Calculated properties

When LaIrZn (space group Pnma) is calculated with DFT (r2SCAN), the average volume per atom is 21 Å3/atom.
We ran DFT (r2SCAN) on PtMgSi (space group Pnma, no. 62) and found that its average volume per atom is 16 Å3/atom.
We ran DFT (r2SCAN) on Ir2RuSi2 (space group P-3m1, no. 164) and found that its average volume per atom is 14 Å3/atom.
We ran hybrid DFT (HSE06) on Al2CO (space group R-3m, no. 166) and found that its average volume per atom is 12 Å3/atom.